Computed values

We ran r²SCAN on the intrinsic I1 fault on the (0001) plane in Zr (P63/mmc, no. 194) (under 2% tensile biaxial strain in the plane) (remark: rough) and found that its expansion normal to the fault is 0.04 Å.